Calculated properties

1. Ga₄Pd₆Ba (P6̄m2, No. 187): r²SCAN (remark: metallic, and in good metals electrons carry most of the heat) bulk over shear modulus 3.09, longitudinal sound speed 4.32 km/s, transverse sound speed 2.05 km/s, mean sound speed 2.31 km/s, Debye temperature 266 K, minimum lattice thermal conductivity 0.70 W/(m K)
2. Al₃MgY₂ (P6₃/mmc, No. 194): r²SCAN (remark: metallic, and in good metals electrons carry most of the heat) bulk over shear modulus 1.41, longitudinal sound speed 6.15 km/s, transverse sound speed 3.71 km/s, mean sound speed 4.10 km/s, Debye temperature 440 K, minimum lattice thermal conductivity 0.98 W/(m K)